- Mg3HgSe4 in R-3m: DFT-r2SCAN formation energy per atom -1.08 eV per atom
- SrMgPt$_{2}$Ga$_{4}$ in Amm2: DFT-HSE06 (remark: doubtful: it includes the strain energy of another functional's geometry) formation energy per atom -0.70 eV per atom
- NbNiCo$_{4}$ in F$\bar{4}$3m: PET-OMat-S (machine-learned potential) formation energy per atom -0.06 eV per atom
- CoFe$_{7}$ in Fm$\bar{3}$m: DFT-r2SCAN (remark: doubtful) formation energy per atom 0.09 eV per atom
- SrSn$_{4}$ in I4/mmm: rev-vdW-DF2 (remark: doubtful: it includes the strain energy of another functional's geometry) formation energy per atom -0.21 eV per atom
- MgAuAl in Cmcm: DFT-r2SCAN formation energy per atom -0.45 eV per atom
- HfSnSe$_{2}$Te$_{2}$ in Pm: rVV10 formation energy per atom -0.58 eV per atom
- Pb$_{7}$Ge$_{9}$ in P3m1: PET-OMAD-S (machine-learned potential) formation energy per atom 0.26 eV per atom
- AgIn$_{2}$Sn in Cm: PET-OMAD-S (machine-learned potential) formation energy per atom 0.03 eV per atom
- Sc$_{4}$SeTe$_{5}$ in R$\bar{3}$m: rVV10 formation energy per atom -1.22 eV per atom
- Pt$_{3}$Cu$_{2}$ in P$\bar{3}$m1: DFT-r2SCAN formation energy per atom -0.14 eV per atom
- BaY in Cmmm: r²SCAN+D3(BJ) formation energy per atom 0.31 eV per atom